First-principles data

According to rev-vdW-DF2, PCl3 on clean Co(0001) (molecular adsorption, coverage 1.19 nm⁻²) (remark: at best metastable, as a reacted form is lower in r2SCAN+rVV10) has a shortest P_ads–Co_surf bond distance of 2.05 angstrom.